intermetallic Ta2Co3Ni3 in Pmmm by r2SCAN -> bulk modulus B 251 GPa
LaMgAgGe2 in I-4m2 by r2SCAN -> bulk modulus B 74 GPa
intermetallic V2CrPt9 in P4/mmm by r2SCAN -> bulk modulus B 250 GPa
MgIr3S6O24 in R3 by r2SCAN -> bulk modulus B 67 GPa
Fe(H2PO4)2·2H2O in P21/c by r2SCAN+U+rVV10 -> bulk modulus B 50 GPa
intermetallic SrGa in P-1 by r2SCAN -> bulk modulus B 33 GPa
AgCo2Se4 (silver cobalt selenide) in Fd-3m by r2SCAN -> bulk modulus B 92 GPa
intermetallic Co5Ni3 in Cmmm by r2SCAN -> bulk modulus B 219 GPa
intermetallic V3Cr2Ga in P4/mmm by r2SCAN -> bulk modulus B 123 GPa
SbP2 in C2/m by r2SCAN+rVV10 -> bulk modulus B 29 GPa
intermetallic BaPt3AuGa in P-6m2 by r2SCAN -> bulk modulus B 130 GPa
YAgSe2 in P-421m by r2SCAN -> bulk modulus B 59 GPa
BaPt(CN)4·4H2O in C2/c by r2SCAN+rVV10 -> bulk modulus B 30 GPa
CaZnFeAs2O10 in P-1 by r2SCAN+U -> bulk modulus B 69 GPa
intermetallic Sc5HfAl4 in P4/mmm by r2SCAN -> bulk modulus B 82 GPa
Sr2Pt3AgGe4 in P-4m2 by r2SCAN -> bulk modulus B 102 GPa